Computed values

cobalt disilicide (Fm3̄m), silver atom occupying a silicon lattice site
functional: RPBE
remark: not checked against measurements
formation energy relative to the most stable Ag site in the extreme Co-rich limit, where a native defect has zero formation energy: 0.00 eV
formation energy relative to the most stable Ag site in the extreme Si-rich limit, where a native defect has zero formation energy: 1.35 eV
formation energy relative to the most stable Ag site, at the midpoint of the chemical potential range: 0.67 eV